First-principles data

* ordered Mg0.5Zn0.5O (R-3m), neutral magnesium vacancy (V_Mg), 32-site supercell: DFT-LDA (remark: doubtful: the moment doesn't fit the electron count, so bands are partly filled on this k-mesh) net spin magnetic moment per cell 1.354 Bohr magnetons, maximum atom-resolved spin moment 0.136 Bohr magnetons
* 2H delafossite CuInO2, neutral indium vacancy (V_In), 32-site supercell: DFT (PBEsol) net spin magnetic moment per cell 2.999 Bohr magnetons, maximum atom-resolved spin moment 0.225 Bohr magnetons
* Sc3InAlN5 (Cm), carbon substitutional on nitrogen (C_N) (next to 1 In and 5 Sc), substitution level 1/15: DFT (PBEsol) (remark: doubtful) net spin magnetic moment per cell 0.201 Bohr magnetons, maximum atom-resolved spin moment 0.063 Bohr magnetons
* La2FeAlO6 (R-3), silicon substitutional on aluminum (Si_Al), substitution level 1/4: DFT (PBEsol) net spin magnetic moment per cell 15 Bohr magnetons, maximum atom-resolved spin moment 3.828 Bohr magnetons
* rhombohedral alite (Ca3SiO5), arsenic substitutional on oxygen (As_O) (site 1 of 9), substitution level 1/15: DFT (PBEsol) net spin magnetic moment per cell 1 Bohr magnetons, maximum atom-resolved spin moment 0.243 Bohr magnetons
* CdCl2, antimony substitutional on cadmium (Sb_Cd) in a sheet, 14.3% Sb-doped: DFT (r2SCAN) net spin magnetic moment per cell 1 Bohr magnetons, maximum atom-resolved spin moment 0.378 Bohr magnetons
* ordered Si0.875Ge0.125 (P-43m), neutral germanium vacancy (V_Ge), 32-site supercell: rSCAN (remark: doubtful: the moment doesn't fit the electron count, so bands are partly filled on this k-mesh) net spin magnetic moment per cell 0.971 Bohr magnetons, maximum atom-resolved spin moment 0.067 Bohr magnetons
* ordered Hf0.5Ti0.5S2 (P-3m1), arsenic substitutional on sulfur (As_S) (next to 3 Ti), substitution level 1/16: vdW-DF (remark: doubtful) net spin magnetic moment per cell 0.247 Bohr magnetons, maximum atom-resolved spin moment 0.084 Bohr magnetons
* Sc2InGaO6 (R3), cadmium substitutional on gallium (Cd_Ga), substitution level 1/4: DFT (PBEsol) net spin magnetic moment per cell 0.998 Bohr magnetons, maximum atom-resolved spin moment 0.108 Bohr magnetons
* CdHgPI (Pmm2), neutral mercury vacancy (V_Hg), 32-site supercell: r2SCAN+rVV10 net spin magnetic moment per cell 2 Bohr magnetons, maximum atom-resolved spin moment 0.359 Bohr magnetons
* Sc2F3Br3, tellurium substitutional on bromine (Te_Br) in a sheet, substitution level 1/12: DFT (PBE) net spin magnetic moment per cell 1 Bohr magnetons, maximum atom-resolved spin moment 0.433 Bohr magnetons
* B1 KCl, oxygen substitutional on chlorine (O_Cl), substitution level 1/16: DFT-LDA net spin magnetic moment per cell 1 Bohr magnetons, maximum atom-resolved spin moment 0.976 Bohr magnetons
* TaVO5 (Pnma), neutral V vacancy, 28-atom cell: DFT (r2SCAN) net spin magnetic moment per cell 3.002 Bohr magnetons
* ordered Ge0.5Si2.5N4 (Pm), oxygen substitutional on nitrogen (O_N) (site 3 of 8), substitution level 1/16: PBE+D3(BJ) (remark: doubtful) net spin magnetic moment per cell 0.999 Bohr magnetons
* PbSnSeTe (R3m), neutral Te vacancy, 28-atom cell: revTPSS net spin magnetic moment per cell 0.000 Bohr magnetons, maximum atom-resolved spin moment 0.000 Bohr magnetons
* ordered Sn0.2Si0.8C (P3m1), neutral silicon vacancy (V_Si) (site 3 of 4), 30-site supercell: PBE+D3 (remark: doubtful: the moment doesn't fit the electron count, so bands are partly filled on this k-mesh) net spin magnetic moment per cell 0.844 Bohr magnetons, maximum atom-resolved spin moment 0.285 Bohr magnetons